Al2Te2BrI [#1] | vdW-DF3-opt1 | calculated band gap Eg 1.76 eV
NaGeN [#186] | DFT (r2SCAN) | lattice thermal conductivity at room temperature, averaged over x, y and z 24.27 W/m·K | lattice thermal conductivity κ⊥ (normal to c) at room temperature 33.39 W/m·K | lattice thermal conductivity κL along c at room temperature 6.037 W/m·K | direction-averaged lattice contribution to the thermal conductivity at room temperature with every element isotopically pure 28.90 W/m·K
Ga4AlP5 [I-4m2] | optB88-vdW | mh* (harmonic average over directions) 0.219 m0
Nb2PdSi2 [#71], [100] axis strained uniaxially by -1.5% | hybrid DFT (HSE06) (remark: without LO-TO splitting) | ω_max(Γ) 502 cm-1